* Mg2RhNiSb2 in Ibam, (010) facet, film thickness 18.6 Å: r²SCAN surface formation energy 0.6 J m-2